DFT results

Formula & Case & Method & Interatomic distance r(Ge-H) for the bond to the departing group [angstrom] & Magnitude of the unstable-mode frequency [cm-1] & Ge-O distance (forming bond) [angstrom] & Angle between the incoming and leaving groups at the reaction center [°] \\
\hline
transition state in the aqueous cleavage of the Ge-H bond of GeH(GeH3)2-H (a cluster model of germanium) by water (helped by HF) & 3 further explicit waters, etchant at 1 mol/L, direct path with no adduct; at this point: Ge-O forms, Ge-H breaks and H transfer & B3LYP-D4/C-PCM & 1.995 & 392 & 2.179 & 171 \\